formula & symmetry & system & functional & remark & result & observed \\
\hline
PdCoB2 & P2_1/c, monoclinic & +2% uniaxial strain parallel to [010] & PBEsol & - & a-axis lattice constant 6.157 Å; cell parameter along the b axis 4.126 Å; lattice parameter c 5.622 Å; mass per unit volume 8.696 g/cc; average nearest-neighbor distance ⟨dNN⟩ 1.969 Å; shortest B nearest-neighbour distance 1.722 Å & - \\
Cd2MgF6 & P-31m, trigonal & constrained to the MgZn2F6 lattice & PBEsol & - & bulk modulus K 175 GPa & - \\
Al7NSb6 & I-4m2, tetragonal & - & PBEsol & - & volume per atom 25.3 Å³/atom & - \\
BaTiAs2O8 & P-3 & - & HSE06 & - & E_form -2.20 eV per atom & - \\
NiCrSi & Pnma, orthorhombic & AFM ↑↓↑↓ & PBEsol & - & volume per atom 11.5 Å³/atom & - \\
Zn2Pt2Co2ZrHf & P-4m2, tetragonal & - & HSE06 & - & average DOS within approximately ±0.2 eV of the Fermi level 0.253 states/eV per atom; degree of spin polarisation around EF 85.24 %; max. atomic spin moment ms 1.649 μ_B & - \\
GaOs6Mn & P-6m2, hexagonal & - & r²SCAN+rVV10 & - & average DOS within approximately ±0.2 eV of the Fermi level 0.994 states/eV per atom & - \\
CrMnNb4B4 & P4/m, tetragonal & - & MACE-MPA-0 (machine-learned potential) & - & VRH shear modulus G 170.0 GPa; aggregate Young's modulus Y (VRH) 427.4 GPa; elastic stiffness coefficient c11 477.2 GPa; elastic stiffness coefficient c12 174.9 GPa; elastic stiffness coefficient c13 213.8 GPa; elastic stiffness coefficient c33 477.2 GPa & - \\
Bi4SrBaO12 & C2/m, monoclinic & ε_biax = -1.6% in the (001) plane & PBEsol & - & calculated bandgap 1.36 eV & - \\
NiMo2W2 & P1, triclinic & - & PET-OMat-S (machine-learned potential) & - & bulk modulus K 241 GPa & - \\
Ga2IBr & C2/m, monoclinic & (001) biaxial strain, ε∥ = -2.4%, ε⊥ = 0 & HSE06+D3 & - & calculated bandgap 1.26 eV & - \\
La2Y2O4I3Br & I4mm & - & DSH & - & calculated bandgap 5.52 eV & - \\
Al2Hg3Se6 & R3, rhombohedral & - & evGW@r²SCAN & - & calculated bandgap 1.66 eV & - \\
Al7Cu6Pt & P2/m, monoclinic & - & MS-B86bl & - & volume per atom 13.3 Å³/atom & - \\
PbInRh4La4 & C2/m, monoclinic & - & optPBE-vdW & - & volume per atom 24.3 Å³/atom & - \\
Bi4S2TeSeCl4 & Cm & - & PET-OMat-S+D3(BJ) (machine-learned potential) & - & E_form -0.77 eV per atom & - \\
In2PdAu3Sn3 & P3m1 & - & r2SCAN & - & average DOS within approximately ±0.2 eV of the Fermi level 0.338 states/eV per atom & - \\
Ge2Sn3C3 & Pm, monoclinic & -0.75% uniaxial strain parallel to [100] & HSE06 & - & calculated bandgap 0.00 eV & - \\
MoTa4Si3C8 & P3m1, trigonal & - & WC & doubtful: it includes the strain energy of another functional's geometry & E_form 0.13 eV per atom & - \\
GaZr6P2 & P-62m, hexagonal & - & r2SCAN & - & mass per unit volume 6.471 g/cc; average nearest-neighbor distance ⟨dNN⟩ 2.764 Å; a-axis lattice constant 7.262 Å; lattice parameter c 3.815 Å; average distance from the Ga site to its 9 nearest neighbors 2.784 Å & - \\
CuBaF6 & R-3m, rhombohedral & - & WC & - & total magnetic moment per atom 0.13 μ_B/atom & - \\
USbS & P4/nmm, tetragonal & - & rVV10+SOC & - & total magnetic moment per atom 0.73 μ_B/atom & - \\
TiSTe & P3m1, trigonal & - & HSE03 & - & calculated bandgap 0.00 eV & - \\
Ga4SrGe3 & P4/mmm, tetragonal & - & PBEsol & - & volume per atom 21.1 Å³/atom & - \\
TaI3Br & C2/m, monoclinic & - & SCAN & doubtful & hole effective mass (harmonic mean over directions) 0.745 m_e & - \\
In3WMn4 & P4/mmm, tetragonal & constrained to the Ti4WIn3 lattice & PBEsol & - & calculated bandgap 0.00 eV & - \\
Cu2ZnGeTe4 & I-42m & -0.5% biaxial strain in the (110) plane & HSE06 & - & calculated minimum direct band gap 0.492 eV & - \\
WHfO5 & C2/m, monoclinic & -0.5% uniaxial strain parallel to [001] & r2SCAN & - & longest O–neighbour distance in the first coordination sphere 2.248 Å; avg. transverse strain εT 0.192 % & - \\
h-BN & - & +1.5% uniaxial strain parallel to [1-100] & r²SCAN+rVV10 & doubtful & hole effective mass (harmonic mean over directions) 1.012 m_e & - \\
AlAu & P2_1/m, monoclinic & - & r2SCAN & - & a-axis lattice constant 6.375 Å; cell parameter along the b axis 3.333 Å; lattice parameter c 6.439 Å; mass per unit volume 10.88 g/cc; average nearest-neighbor distance ⟨dNN⟩ 2.602 Å; lattice angle β of the conventional cell 92.83 degrees & density 10.7 g/cm³ (monoclinic B31) \\
In2Ag2MgSr & P-3m1, trigonal & ε_biax = -0.5% in the (0001) plane & r2SCAN & doubtful & strain-induced change in total energy 0.630 meV/atom & - \\
CdBe2Se3 & Cc, monoclinic & - & WC & - & calculated bandgap 2.21 eV & - \\